compound, symmetry, method, remark, static dielectric constant
Pb2SeS3, "Pm, no. 6", GGA-PBEsol, doubtful, 24.7